Calculated properties

At the RPBE level, diffusion of the Si vacancy along the coincidence interface of tetragonal WSi2(110) with N-terminated TiN(111) (matched at 4:9 surface cells, rotated by 0.2°, TiN strained by 1.2% and 0.4%) (remark: the same calculation in r2SCAN missed its lab check; an idealized interface) shows an E_seg relative to the same defect in bulk WSi2 (negative = bound) of -0.66 eV.